## the reaction CH3CH2I* → CH2CH2I* + H* on Ru(0001) precovered with 0.6 cymene per nm², 1.59 nm² cell, cymene: p-cymene
harmonic transition-state theory on RPBE//rev-vdW-DF2 results
remark: the saddle is mainly another motion than the bond's breaking; may be too fast, as any rise to the separated fragments isn't counted; a reactant or product has no intact minimum; further bonds break past the saddle
log10 of the forward rate constant in s⁻¹ (200 °C): 11.7
log10 of the forward rate constant in s⁻¹ (300 °C): 11.9
log10 of the forward rate constant in s⁻¹ (400 °C): 12.1

## the reaction ScCp2Cl* → ScCp2* + Cl* on Sc/Si-terminated ScSi(010) (axes c < a < b)
harmonic transition-state theory on rev-vdW-DF2 results
remark: this method missed its lab check on barriers
log10 of the forward rate constant in s⁻¹ (200 °C): 9.8
log10 of the forward rate constant in s⁻¹ (300 °C): 10.3
log10 of the forward rate constant in s⁻¹ (400 °C): 10.6
log10 of the backward rate constant in s⁻¹ (300 °C, per site at unit coverages): 9.1
log10 of the reaction probability per collision from the gas (300 °C): 0.0

## reaction NH* → H* + N* on Al/Co-terminated CoAl(110) precovered with 6.6 Al(CH3) per nm², A = 0.91 nm²
harmonic transition-state theory on RPBE//rev-vdW-DF2 results
remark: an adsorbed state may be short-lived; the barrier may be too high, as the path starts above the reactants' lowest state; the layer rearranges into a higher form than its reference, and a lower one may exist
log10 of the forward rate constant in s⁻¹ (200 °C): -7.2
log10 of the forward rate constant in s⁻¹ (300 °C): -3.6
log10 of the forward rate constant in s⁻¹ (400 °C): -1.0

## the reaction SiF* + H* → HF* + Si* on Ir(100)
harmonic transition-state theory on RPBE//rev-vdW-DF2 results
log10 of the forward rate constant in s⁻¹ (200 °C, per site at unit coverages): -10.9
log10 of the forward rate constant in s⁻¹ (300 °C, per site at unit coverages): -6.7
log10 of the forward rate constant in s⁻¹ (400 °C, per site at unit coverages): -3.7
log10 of the backward rate constant in s⁻¹ (300 °C, per site at unit coverages): 8.8

## reaction AlH3(N(CH3)3)* → AlH2(N(CH3)3)* + H* on Al-terminated θ-CuAl2(001) precovered with 21.9 Cu per nm², A = 1.46 nm²
harmonic transition-state theory on RPBE//rev-vdW-DF2 results
remark: the surface itself rearranges; the layer rearranges into a lower form than its reference; an adsorbed state may be short-lived; it may split as it lands; the layer has a lower arrangement that the search missed; counts from the reactant's rearranged layer; the layer is metastable; may be too fast, as any rise to the separated fragments isn't counted
log10 of the forward rate constant in s⁻¹ (200 °C): 12.1
log10 of the forward rate constant in s⁻¹ (300 °C): 12.2
log10 of the forward rate constant in s⁻¹ (400 °C): 12.4

## the reaction chd* → cyclo[CH2CHCHCHCHCH]* + H* on Rh(111) precovered with 3.0 PF3 per nm², 1.01 nm² cell, chd: 1,3-cyclohexadiene
harmonic transition-state theory on optB88-vdW//rev-vdW-DF2 results
remark: the same calculation in rev-vdW-DF2 missed its lab check on clean surfaces' barriers; the saddle is mainly another motion than the bond's breaking; may be too fast, as any rise to the separated fragments isn't counted
log10 of the forward rate constant in s⁻¹ (200 °C): 9.3
log10 of the forward rate constant in s⁻¹ (300 °C): 10.0
log10 of the forward rate constant in s⁻¹ (400 °C): 10.5

## H loss from adsorbed SiH3N(C(CH3)(NCH(CH3)2))(CH(CH3)2) to give SiH2N(C(CH3)(NCH(CH3)2))(CH(CH3)2)* and H* on the Si termination of CoSi2(111)
harmonic transition-state theory on r2SCAN+rVV10//rev-vdW-DF2 results
remark: the same calculation in rev-vdW-DF2 missed its lab check on barriers; a lower, chelated state may have been missed
log10 of the forward rate constant in s⁻¹ (200 °C): 9.2
log10 of the forward rate constant in s⁻¹ (300 °C): 9.7
log10 of the forward rate constant in s⁻¹ (400 °C): 10.0

## the reaction Ti(N(CH3)2)2Cl2* + SiH3* → Ti(N(CH3)2)2Cl* + SiH3Cl* on Si/Ti-terminated Ti5Si3(0001)
harmonic transition-state theory on optB88-vdW//rev-vdW-DF2 results
remark: the same calculation in rev-vdW-DF2 missed its lab check on barriers; the program warned about an electronic state; the barrier may be too low, as DFT didn't follow the whole path; the barrier may be far too high, as the path may not begin at the reactant's lowest pose
log10 of the forward rate constant in s⁻¹ (200 °C, per site at unit coverages): 2.7
log10 of the forward rate constant in s⁻¹ (300 °C, per site at unit coverages): 4.5
log10 of the forward rate constant in s⁻¹ (400 °C, per site at unit coverages): 5.7
log10 of the backward rate constant in s⁻¹ (300 °C, per site at unit coverages): 5.6

## SiH2Cl2* dissociation to SiH2Cl* + Cl* on the (111) face of Si-terminated NiSi2 carrying 5.2 CH2CHCH2 per nm², A = 1.15 nm²
harmonic transition-state theory on optB88-vdW//rev-vdW-DF2 results
remark: the same calculation in rev-vdW-DF2 missed its lab check on clean surfaces' barriers; the surface itself rearranges; the layer has a lower arrangement that the search missed; the layer rearranges into a higher form than its reference, and a lower one may exist; the search may have missed a lower arrangement of the layer; the barrier may be too low, as DFT didn't follow the whole path
log10 of the forward rate constant in s⁻¹ (200 °C): -4.6
log10 of the forward rate constant in s⁻¹ (300 °C): -1.5
log10 of the forward rate constant in s⁻¹ (400 °C): 0.7
log10 of the backward rate constant in s⁻¹ (300 °C, per site at unit coverages): -2.9

## reaction Ti(N(CH3)2)Cl2* → Ti(N(CH3)2)Cl* + Cl* on Si/Ti-terminated C54-TiSi2(131) (axes a < b < c)
harmonic transition-state theory on r2SCAN+rVV10//rev-vdW-DF2 results
remark: the same calculation in rev-vdW-DF2 missed its lab check on barriers
log10 of the forward rate constant in s⁻¹ (200 °C): 3.0
log10 of the forward rate constant in s⁻¹ (300 °C): 4.7
log10 of the forward rate constant in s⁻¹ (400 °C): 6.0
log10 of the backward rate constant in s⁻¹ (300 °C, per site at unit coverages): 4.8

## reaction Mo((CH3)3CN)2(N(CH3)2)2* → Mo((CH3)3CN)(N(CH3)2)2* + (CH3)3CN* on Si-terminated Mo5Si3(110)
harmonic transition-state theory on RPBE//rev-vdW-DF2 results
remark: the reactant is unbound in this method, so this means little
log10 of the forward rate constant in s⁻¹ (200 °C): -12.4
log10 of the forward rate constant in s⁻¹ (300 °C): -8.4
log10 of the forward rate constant in s⁻¹ (400 °C): -5.5

## Si2Cl6* → SiCl2SiCl3* + Cl*, Co/Si-terminated CoSi(100), 2.6 Me-amd nm⁻² precoverage, 1.56 nm² cell, Me-amd: N,N'-dimethylacetamidinate
harmonic transition-state theory on rev-vdW-DF2 results
remark: this method missed its lab check on clean surfaces' barriers; the saddle has no imaginary mode on a rigid slab; may be too fast, as any rise to the separated fragments isn't counted
log10 of the forward rate constant in s⁻¹ (200 °C): 11.3
log10 of the forward rate constant in s⁻¹ (300 °C): 11.5
log10 of the forward rate constant in s⁻¹ (400 °C): 11.7
log10 of the reaction probability per collision from the gas (300 °C, if the layer doesn't block it): 0.0

## CH3CH(CH3)OH* → CH3CH(CH3)O* + H* on acac-precovered Mo(110) (2.3 acac/nm²), 1.75 nm² cell, acac: acetylacetonate
harmonic transition-state theory on optB88-vdW//rev-vdW-DF2 results
remark: the same calculation in rev-vdW-DF2 missed its lab check on clean surfaces' barriers; the layer has a lower arrangement that the search missed; may be too fast, as any rise to the separated fragments isn't counted
log10 of the forward rate constant in s⁻¹ (200 °C): 12.9
log10 of the forward rate constant in s⁻¹ (300 °C): 12.9
log10 of the forward rate constant in s⁻¹ (400 °C): 13.0

## splitting of surface-bound Al(CH3)2Cl into surface-bound Al(CH3)2 and Cl on the Al/Ni-terminated (110) face of NiAl already carrying 7.5 CH3 adsorbates per square nanometer, A = 0.94 nm²
harmonic transition-state theory on optB88-vdW//rev-vdW-DF2 results
remark: the same calculation in rev-vdW-DF2 missed its lab check on clean surfaces' barriers; an adsorbed state may be short-lived; the layer has a lower arrangement that the search missed; the barrier may be far too high, as the path may not begin at the reactant's lowest pose; the layer rearranges into a higher form than its reference, and a lower one may exist
log10 of the forward rate constant in s⁻¹ (200 °C): 0.2
log10 of the forward rate constant in s⁻¹ (300 °C): 1.9
log10 of the forward rate constant in s⁻¹ (400 °C): 3.1

## reaction SiH2Cl2* → SiH2Cl* + Cl* on Si-terminated PtSi(011) (axes b < a < c) precovered with 4.4 PF3 per nm², A = 1.58 nm²
harmonic transition-state theory on RPBE//rev-vdW-DF2 results
remark: the layer has a lower arrangement that the search missed; the surface itself rearranges; the layer rearranges into a higher form than its reference, and a lower one may exist; the search may have missed a lower arrangement of the layer
log10 of the forward rate constant in s⁻¹ (200 °C): -5.6
log10 of the forward rate constant in s⁻¹ (300 °C): -2.6
log10 of the forward rate constant in s⁻¹ (400 °C): -0.5
log10 of the reaction probability per collision from the gas (300 °C, if the layer doesn't block it): -19.5

## Ni(PF3)4* → Ni(PF3)3* + PF3* over NiSi(111) terminated by Ni and Si, CH3 precoverage 3.9 nm⁻², A = 1.54 nm²
harmonic transition-state theory on optB88-vdW//rev-vdW-DF2 results
remark: the same calculation in rev-vdW-DF2 missed its lab check on clean surfaces' barriers; the barrier may be too high, as the path starts above the reactants' lowest state; may be too fast, as any rise to the separated fragments isn't counted
log10 of the forward rate constant in s⁻¹ (200 °C): -1.9
log10 of the forward rate constant in s⁻¹ (300 °C): 0.4
log10 of the forward rate constant in s⁻¹ (400 °C): 2.1
log10 of the reaction probability per collision from the gas (300 °C, if the layer doesn't block it): -10.7

## reaction cyclo[CH2CHCHCHCHCH]* → C6H6* + H* on Al/Ru-terminated RuAl(110)
harmonic transition-state theory on RPBE//rev-vdW-DF2 results
log10 of the forward rate constant in s⁻¹ (200 °C): 7.2
log10 of the forward rate constant in s⁻¹ (300 °C): 8.3
log10 of the forward rate constant in s⁻¹ (400 °C): 9.1
log10 of the backward rate constant in s⁻¹ (300 °C, per site at unit coverages): 4.0

## Ti(CH3)Cl3_ad → TiCl3_ad + CH3_ad on C-precovered Al3Ti(110) (Al-term., 10.7 C_ad/nm²), A = 1.4 nm²
harmonic transition-state theory on optB88-vdW//rev-vdW-DF2 results
remark: the same calculation in rev-vdW-DF2 missed its lab check on clean surfaces' barriers; the surface itself rearranges; the layer rearranges into a lower form than its reference; an adsorbed state may be short-lived; it may split as it lands; the layer has a lower arrangement that the search missed; counts from the reactant's rearranged layer; the top may be too high, as its layer is in a higher form than the reactant's; may include a further rebuilding of the surface
log10 of the forward rate constant in s⁻¹ (200 °C): 7.6
log10 of the forward rate constant in s⁻¹ (300 °C): 8.7
log10 of the forward rate constant in s⁻¹ (400 °C): 9.4

## SiIOH* → OH* + SiI* on Si-terminated tetragonal MoSi2(112)
harmonic transition-state theory on rev-vdW-DF2 results
remark: this method missed its lab check on barriers
log10 of the forward rate constant in s⁻¹ (200 °C): 8.6
log10 of the forward rate constant in s⁻¹ (300 °C): 9.2
log10 of the forward rate constant in s⁻¹ (400 °C): 9.7

## dissociation of adsorbed CHC(O)CHC(O)O into adsorbed CC(O)CHC(O)O and H on Pt(111)
harmonic transition-state theory on optB88-vdW//rev-vdW-DF2 results
remark: the same calculation in rev-vdW-DF2 missed its lab check on barriers
log10 of the forward rate constant in s⁻¹ (200 °C): 3.6
log10 of the forward rate constant in s⁻¹ (300 °C): 5.3
log10 of the forward rate constant in s⁻¹ (400 °C): 6.5
log10 of the backward rate constant in s⁻¹ (300 °C, per site at unit coverages): 5.3

## CO2* → CO* + O* on Si-terminated ZrSi2(021) (c < a < b)
harmonic transition-state theory on r2SCAN+rVV10//rev-vdW-DF2 results
remark: the same calculation in rev-vdW-DF2 missed its lab check on barriers
log10 of the forward rate constant in s⁻¹ (200 °C): 9.9
log10 of the forward rate constant in s⁻¹ (300 °C): 10.5
log10 of the forward rate constant in s⁻¹ (400 °C): 10.9
log10 of the backward rate constant in s⁻¹ (300 °C, per site at unit coverages): -0.2
log10 of the reaction probability per collision from the gas (300 °C): -0.1

## reaction TaH2(NH3)Cp2* → TaH(NH3)Cp2* + H* on N-terminated ε-TaN(10-11)
harmonic transition-state theory on rev-vdW-DF2 results
remark: this method missed its lab check on barriers; an adsorbate's ring lies on the surface, and has nearly left its metal
log10 of the forward rate constant in s⁻¹ (200 °C): 7.6
log10 of the forward rate constant in s⁻¹ (300 °C): 8.6
log10 of the forward rate constant in s⁻¹ (400 °C): 9.3
log10 of the backward rate constant in s⁻¹ (300 °C, per site at unit coverages): 3.8

## the reaction CH3N(CH3)CH2CH(O)N(CH3)CH3* → CH3N(CH3)CH(O)CHN(CH3)CH3* + H* on Co(0001)
harmonic transition-state theory on RPBE//rev-vdW-DF2 results
log10 of the forward rate constant in s⁻¹ (200 °C): -3.5
log10 of the forward rate constant in s⁻¹ (300 °C): -0.8
log10 of the forward rate constant in s⁻¹ (400 °C): 1.1
log10 of the backward rate constant in s⁻¹ (300 °C, per site at unit coverages): 5.6

## the reaction IrH(PF3)4* → Ir(PF3)4* + H* on Al/Ir-terminated IrAl(110)
harmonic transition-state theory on RPBE//rev-vdW-DF2 results
remark: the barrier may be far too high, as the top wasn't joined to the reactant; no saddle, as the path falls straight to the products; further bonds break past the saddle; the reactant is unbound in this method, so this means little
log10 of the forward rate constant in s⁻¹ (200 °C): 1.4
log10 of the forward rate constant in s⁻¹ (300 °C): 3.4
log10 of the forward rate constant in s⁻¹ (400 °C): 4.8

## splitting of surface-bound SiCl2 into adsorbed SiCl and one chlorine adatom on the silicon-terminated (110) face of Mo3Si precovered with 8.9 carbon atoms per square nanometer, A = 1.35 nm²
harmonic transition-state theory on RPBE//rev-vdW-DF2 results
remark: the surface itself rearranges; an adsorbed state may be short-lived; the saddle has no imaginary mode on a rigid slab; may include a further rebuilding of the surface
log10 of the forward rate constant in s⁻¹ (200 °C): 9.8
log10 of the forward rate constant in s⁻¹ (300 °C): 10.4
log10 of the forward rate constant in s⁻¹ (400 °C): 10.8

## the reaction SiCl4* → SiCl3* + Cl* on Si-terminated tetragonal WSi2(112) precovered with 4.0 N(CH3)2 per nm², 1.24 nm² cell
harmonic transition-state theory on RPBE//rev-vdW-DF2 results
remark: the barrier may be too low, as DFT didn't follow the whole path; may be too fast, as any rise to the separated fragments isn't counted; the reactant is unbound in this method, so this means little
log10 of the forward rate constant in s⁻¹ (200 °C): 2.9
log10 of the forward rate constant in s⁻¹ (300 °C): 4.7
log10 of the forward rate constant in s⁻¹ (400 °C): 6.0

## AlH(CH3)2* dissociation to Al(CH3)2* + H* on the (110) face of Al-terminated Al3Ta carrying 8.6 CH3O per nm², A = 1.4 nm²
harmonic transition-state theory on r2SCAN+rVV10//rev-vdW-DF2 results
remark: the same calculation in rev-vdW-DF2 missed its lab check on clean surfaces' barriers; the surface itself rearranges; the layer rearranges into a higher form than its reference, and a lower one may exist; an adsorbed state may be short-lived; the layer has a lower arrangement that the search missed; the barrier may be too low, as DFT didn't follow the whole path
log10 of the forward rate constant in s⁻¹ (200 °C): 7.0
log10 of the forward rate constant in s⁻¹ (300 °C): 7.9
log10 of the forward rate constant in s⁻¹ (400 °C): 8.6